First-principles data

3C-SiC crystal (F-43m) with 1.5×10²¹ phosphorus atoms per cubic centimeter incorporated on 3.12% of its carbon sites, neutral dopants arranged periodically, fixed undoped r2SCAN cell, without spin-orbit interaction | LAK on r2SCAN geometries (remark: the same calculation in HSE06 missed its lab check) | Fermi energy EF above the valence-band maximum (VBM): 2.565 eV | electron optical effective mass: 0.376 m₀ | unscreened plasma frequency: 2.35 eV
bulk GaAs (F-43m) in which 3.12% of the arsenic sites are occupied by selenium (impurity density 6.9×10²⁰ cm⁻³), neutral dopants arranged periodically, fixed undoped r2SCAN cell, without spin-orbit interaction | LAK on r2SCAN geometries (remark: the same calculation in HSE06 missed its lab check; the sampled k-points may miss some valleys) | Fermi energy EF above the valence-band maximum (VBM): 1.975 eV | blue shift of the absorption edge: 0.612 eV | electron optical effective mass: 0.219 m₀ | unscreened plasma frequency: 2.08 eV
P42/mnm phase of SnO2 containing 1.1×10²¹ antimony atoms per cm³ in place of 4.17% of its tin atoms, neutral dopants arranged periodically, fixed undoped r2SCAN cell, without spin-orbit interaction | LAK on r2SCAN geometries (remark: the same calculation in HSE06 missed its lab check; the Fermi level is uncertain) | Fermi energy EF above the valence-band maximum (VBM): 3.303 eV | blue shift of the absorption edge: 1.301 eV
3C-SiC crystal (F-43m) with 1.5×10²¹ bismuth atoms per cubic centimeter incorporated on 3.12% of its silicon sites, neutral dopants arranged periodically, fixed undoped r2SCAN cell, without spin-orbit interaction | TASK on r2SCAN geometries (remark: the same calculation in HSE06 missed its lab check) | Fermi energy EF above the valence-band maximum (VBM): 2.649 eV | electron optical effective mass: 0.354 m₀ | unscreened plasma frequency: 2.43 eV
Ge-site P-doped Si3Ge (P-4m2, P/(P+Ge) = 6.25%, N_P = 7.5×10²⁰ cm⁻³), ordered-alloy model without spin-orbit coupling, periodic arrangement of neutral dopant atoms, undoped bulk r2SCAN cell dimensions | r2SCAN (remark: the same calculation in HSE06 missed its lab check; the sampled k-points may miss some valleys) | Fermi energy EF above the valence-band maximum (VBM): 0.952 eV | electron optical effective mass: 0.451 m₀ | unscreened plasma frequency: 1.52 eV
InGaZnO4 (R3m) with H on 1.56% of the O sites (7.7×10²⁰ cm⁻³), crystal with Ga and Zn in separate layers, periodic array of neutral dopants, site beside 1 Ga and 3 Zn, at the undoped r2SCAN lattice, no spin-orbit coupling | TASK on r2SCAN geometries (remark: the same calculation in HSE06 missed its lab check; the Fermi level is uncertain) | Fermi energy EF above the valence-band maximum (VBM): 3.594 eV | blue shift of the absorption edge: 0.926 eV
3C-SiC crystal (F-43m) with 1.5×10²¹ phosphorus atoms per cubic centimeter incorporated on 3.12% of its silicon sites, neutral dopants arranged periodically, fixed undoped r2SCAN cell, without spin-orbit interaction | LAK on r2SCAN geometries (remark: the same calculation in HSE06 missed its lab check) | Fermi energy EF above the valence-band maximum (VBM): 2.701 eV | electron optical effective mass: 0.383 m₀ | unscreened plasma frequency: 2.33 eV
P63mc 4H-SiC with 0.781% substitution of C by P (3.8×10²⁰ cm⁻³), charge-neutral periodic doping, quasicubic site bonded to 4 silicon atoms, cell fixed to the undoped r2SCAN lattice, dopant site symmetry 3m, no spin-orbit interaction | TASK on r2SCAN geometries (remark: the same calculation in HSE06 missed its lab check; another form is close in energy, and other methods may prefer it) | Fermi energy EF above the valence-band maximum (VBM): 3.140 eV | electron optical effective mass: 0.396 m₀ | unscreened plasma frequency: 1.15 eV
4H-SiC:Sb (P63mc, [Sb] = 1.0×10²¹ cm⁻³, 2.08% of Si sites), ordered array of neutral impurities on hexagonal (h) sites, 4 nearest-neighbor C, pure host's r2SCAN lattice, local symmetry 3m, spin-orbit coupling neglected | LAK on r2SCAN geometries (remark: the same calculation in HSE06 missed its lab check; another form is close in energy, and other methods may prefer it) | Fermi energy EF above the valence-band maximum (VBM): 3.290 eV | electron optical effective mass: 0.443 m₀ | unscreened plasma frequency: 1.77 eV
heavily tantalum-doped In2O3 (Ia-3) with 6.25% indium-site substitution (1.9×10²¹ cm⁻³), neutral impurity under periodic boundary conditions, site surrounded by 6 O, site-symmetry group 2, cell held at the undoped r2SCAN lattice, without spin-orbit coupling | HSE06 on r2SCAN geometries (remark: this method missed its lab check; another form is close in energy, and other methods may prefer it; the band is ill-defined at some k-points) | Fermi energy EF above the valence-band maximum (VBM): 4.677 eV | blue shift of the absorption edge: 2.115 eV
bulk SiGe (F-43m) in which 1.56% of the germanium sites are occupied by antimony (impurity density 3.7×10²⁰ cm⁻³), ordered-alloy model without spin-orbit coupling, periodic arrangement of neutral dopant atoms, undoped bulk r2SCAN cell dimensions | HSE06 on r2SCAN geometries (remark: this method missed its lab check) | Fermi energy EF above the valence-band maximum (VBM): 1.223 eV | electron optical effective mass: 0.324 m₀ | unscreened plasma frequency: 1.25 eV
bulk InAs (F-43m) in which 3.7% of the indium sites are occupied by silicon (impurity density 6.6×10²⁰ cm⁻³), periodic doping, neutral charge state, lattice vectors held at pristine r2SCAN+rVV10 values, SOC off | HSE06 on r2SCAN geometries (remark: this method missed its lab check; the Fermi level is uncertain; the sampled k-points may miss some valleys) | Fermi energy EF above the valence-band maximum (VBM): 1.670 eV | blue shift of the absorption edge: 1.398 eV
bulk GaAs (F-43m) in which 1.56% of the arsenic sites are occupied by tellurium (impurity density 3.4×10²⁰ cm⁻³), neutral dopants arranged periodically, fixed undoped r2SCAN cell, without spin-orbit interaction | TASK on r2SCAN geometries (remark: the same calculation in HSE06 missed its lab check; the sampled k-points may miss some valleys) | Fermi energy EF above the valence-band maximum (VBM): 2.078 eV | blue shift of the absorption edge: 0.588 eV | electron optical effective mass: 0.189 m₀ | unscreened plasma frequency: 1.58 eV
ZnO:H (P6₃mc) with [H] = 8.8×10²⁰ cm⁻³ (2.08% of O sites), neutral dopants in a periodic supercell, lattice constants fixed at the undoped r2SCAN values, 3m site symmetry, without SOC | TASK on r2SCAN geometries (remark: the same calculation in HSE06 missed its lab check; another form is close in energy, and other methods may prefer it) | Fermi energy EF above the valence-band maximum (VBM): 3.028 eV | blue shift of the absorption edge: 1.080 eV | electron optical effective mass: 0.479 m₀ | unscreened plasma frequency: 1.59 eV
tetragonal SnO2 (P42/mnm) doped with 8.6×10²⁰ cm⁻³ Cl (1.56% of the O sites), periodically arranged neutral dopants, cell fixed to the undoped r2SCAN one, site point group mm2, spin-orbit interaction omitted | r2SCAN (remark: the same calculation in HSE06 missed its lab check; another form is close in energy, and other methods may prefer it) | Fermi energy EF above the valence-band maximum (VBM): 2.890 eV | blue shift of the absorption edge: 1.267 eV | electron optical effective mass: 0.382 m₀ | unscreened plasma frequency: 1.76 eV
bulk InP (F-43m) in which 1.56% of the indium sites are occupied by silicon (impurity density 3.1×10²⁰ cm⁻³), periodic doping, neutral charge state, lattice vectors held at pristine r2SCAN+rVV10 values, SOC off | r2SCAN (remark: the same calculation in HSE06 missed its lab check; the Fermi level is uncertain; the sampled k-points may miss some valleys) | Fermi energy EF above the valence-band maximum (VBM): 1.873 eV | blue shift of the absorption edge: 0.871 eV
InGaZnO4 in the R3m structure with 25% W occupancy of the In positions (dopant density 3.1×10²¹ cm⁻³), Ga/Zn layer-ordered crystal, periodic neutral dopants, pristine r2SCAN cell, no SOC | LAK on r2SCAN geometries (remark: the same calculation in HSE06 missed its lab check; dopant states pin the Fermi level, so the carrier count is an estimate) | Fermi energy EF above the valence-band maximum (VBM): 2.792 eV | blue shift of the absorption edge: 0.811 eV
3C-SiC crystal (F-43m) with 1.8×10²¹ phosphorus atoms per cubic centimeter incorporated on 3.7% of its silicon sites, neutral dopants arranged periodically, fixed undoped r2SCAN cell, without spin-orbit interaction | LAK on r2SCAN geometries (remark: the same calculation in HSE06 missed its lab check) | Fermi energy EF above the valence-band maximum (VBM): 2.752 eV | electron optical effective mass: 0.390 m₀ | unscreened plasma frequency: 2.52 eV
H-doped β-Ga2O3 (C2/m, 2.78% of O sites substituted, 1.6×10²¹ cm⁻³), periodic neutral impurity centers of Cs symmetry, first shell of 3 Ga with 1 in tetrahedral coordination, pristine r2SCAN lattice vectors, non-SOC calculation | r2SCAN (remark: the same calculation in HSE06 missed its lab check; another form is close in energy, and other methods may prefer it; the Fermi level is uncertain) | Fermi energy EF above the valence-band maximum (VBM): 4.239 eV | blue shift of the absorption edge: 1.287 eV
nitrogen-doped 3C-SiC (F-43m) with [N_C] = 4.5×10²⁰ cm⁻³ (0.926% of that sublattice), neutral dopants arranged periodically, fixed undoped r2SCAN cell, without spin-orbit interaction | TASK on r2SCAN geometries (remark: the same calculation in HSE06 missed its lab check) | Fermi energy EF above the valence-band maximum (VBM): 2.289 eV | electron optical effective mass: 0.309 m₀ | unscreened plasma frequency: 1.41 eV
bulk SiGe (F-43m) in which 1.56% of the silicon sites are occupied by antimony (impurity density 3.7×10²⁰ cm⁻³), ordered-alloy model without spin-orbit coupling, periodic arrangement of neutral dopant atoms, undoped bulk r2SCAN cell dimensions | TASK on r2SCAN geometries (remark: the same calculation in HSE06 missed its lab check) | Fermi energy EF above the valence-band maximum (VBM): 1.229 eV | electron optical effective mass: 0.326 m₀ | unscreened plasma frequency: 1.24 eV
Hf-doped β-Ga2O3 (C2/m, 8.33% of Ga sites substituted, 3.2×10²¹ cm⁻³), neutral impurity under periodic boundary conditions, site surrounded by 6 O, cell held at the undoped r2SCAN lattice, without spin-orbit coupling | LAK on r2SCAN geometries (remark: the same calculation in HSE06 missed its lab check) | Fermi energy EF above the valence-band maximum (VBM): 5.234 eV | blue shift of the absorption edge: 2.001 eV | electron optical effective mass: 0.625 m₀ | unscreened plasma frequency: 2.64 eV
InP (F-43m) with Se on 6.25% of the P sites (1.2×10²¹ cm⁻³), periodic array of neutral dopants, at the undoped r2SCAN+rVV10 lattice, no spin-orbit coupling | r2SCAN (remark: the same calculation in HSE06 missed its lab check; the sampled k-points may miss some valleys) | Fermi energy EF above the valence-band maximum (VBM): 2.079 eV | blue shift of the absorption edge: 1.097 eV | electron optical effective mass: 0.301 m₀ | unscreened plasma frequency: 2.37 eV
3C-SiC crystal (F-43m) with 1.8×10²¹ phosphorus atoms per cubic centimeter incorporated on 3.7% of its carbon sites, neutral dopants arranged periodically, fixed undoped r2SCAN cell, without spin-orbit interaction | r2SCAN (remark: the same calculation in HSE06 missed its lab check) | Fermi energy EF above the valence-band maximum (VBM): 2.275 eV | electron optical effective mass: 0.384 m₀ | unscreened plasma frequency: 2.54 eV